First-principles data

## ordered AlAs₀.₅P₀.₅ (P4̄m2, No. 115)
PET-OMat-S (machine-learned potential) results
ΔH_mix relative to AlP (F4̄3m) and AlAs (F4̄3m): 6.631 meV atom⁻¹